Calculated properties

Sc8Ti9TaB36 (R-3m), (10-14) surface | r2SCAN | surface formation energy 3.45 J m-2
Ge₄SiSe₆ (101̄) surface (Cc) | r2SCAN+rVV10 (remark: may be polar) | surface formation energy 0.36 J m-2